Simulation summary

Formula, System, Theory, Remark, Isotropic ²⁹Si hyperfine coupling a [MHz], Axial ²⁹Si hyperfine coupling b (A∥ = a + 2b) [MHz]
3C-CSi, "B–B defect pair (B_Si–B_C), 3C polytype, charge -1, spin 1/2, about C3v symmetry, nucleus: Si with 3 C at 1.89 to 1.92 Å and 1 B at 1.93 Å, 1.93 Å from the atom with the most spin, mean of 3 alike", r2SCAN on HSE06 geometries, the isotropic part lacks core polarization, 11.0, -1.41